hexagonal Ta$_{2}$GaC(0001)/rhombohedral PtTe(0001) stack / r²SCAN+rVV10 / interfacial work of separation 2.36 J m-2 / shortest interatomic distance across the interface 2.70 Å / V$_{CPD}$ 0.42 eV